Computed values

- Heusler AlNi$_{2}$V, Cu$_\text{Ni}$, 1 of 16 replaced: r²SCAN lattice constant a 5.756 Å, mean distance from the doped site to its 8 nearest neighbours 2.518 Å, change in volume per atom 0.392 %
- SnIn$_{2}$AgSr in I4mm: PBEsol lattice constant a 4.606 Å, lattice constant c 12.37 Å, density 6.883 g/cm³, mean distance to the nearest neighbour 2.891 Å, shortest distance between two atoms 2.680 Å
- AgNi2GaF8 in Cmmm: r²SCAN lattice constant a 6.648 Å, lattice constant b 6.796 Å, lattice constant c 6.476 Å
- α-Ga4GeO8 in C2/m, S substituting for O (next to 1 Ga and 2 Ge), 1 in 24: HSE06 lattice constant a 12.17 Å, lattice constant b 3.024 Å, lattice constant c 9.538 Å, mean distance from the doped site to its 3 nearest neighbours 2.282 Å, change in volume per atom 1.530 %
- Zn$_{3}$AuIr$_{2}$ in P4/mmm: r²SCAN lattice constant a 3.092 Å, lattice constant c 8.877 Å
- Sc3N2 in R-3m: r²SCAN lattice constant a 3.216 Å, lattice constant c 24.02 Å
- Al$_{5}$W in P6$_{3}$22: r²SCAN lattice constant a 4.870 Å, lattice constant c 8.826 Å
- Rh4Co5 in I4/mmm: r²SCAN lattice constant a 7.920 Å, lattice constant c 3.600 Å, density 10.39 g/cm³, mean distance to the nearest neighbour 2.566 Å, mean distance from Rh to its 12 nearest neighbours 2.618 Å
- Bi$_{2}$AgF$_{8}$ in C2/m: r²SCAN lattice constant a 14.72 Å, lattice constant b 3.637 Å, lattice constant c 5.817 Å
- Ba4Ag2Ga in R-3m: r²SCAN lattice constant a 5.795 Å, lattice constant c 28.10 Å
- YScN2 in P-3m1, S substituting for N (next to 6 Y), 1 in 24: r²SCAN lattice constant a 3.345 Å, lattice constant c 16.40 Å, mean distance from the doped site to its 6 nearest neighbours 2.563 Å, change in volume per atom 1.804 %
- OsOF$_{3}$ in Cmcm: r2SCAN+D3(BJ) (remark: doubtful) lattice constant a 8.056 Å
- Zn$_{2}$Ag$_{5}$Mg in I4/mcm: r²SCAN lattice constant a 7.010 Å, lattice constant c 10.91 Å
- Zn$_{2}$CsBO$_{3}$Cl$_{2}$ in R32, F$_\text{O}$, 1 of 12 replaced: r²SCAN lattice constant a 5.037 Å, lattice constant c 29.06 Å, mean distance from the doped site to its nearest neighbour 1.429 Å, change in volume per atom 2.039 %
- AlGa$_{6}$Mg in P4/mmm, Sn$_\text{Ga}$ (next to 8 Ga and 4 Mg), 16.7% Sn doping: r²SCAN lattice constant a 4.336 Å, lattice constant c 8.051 Å, mean distance from the doped site to its 12 nearest neighbours 3.072 Å, change in volume per atom 8.028 %
- GaAgSeTe in I2$_{1}$2$_{1}$2$_{1}$, P$_\text{Te}$, 1 of 8 replaced: r²SCAN lattice constant a 6.050 Å, lattice constant b 6.219 Å, lattice constant c 11.50 Å, mean distance from the doped site to its 4 nearest neighbours 2.373 Å, change in volume per atom -2.374 %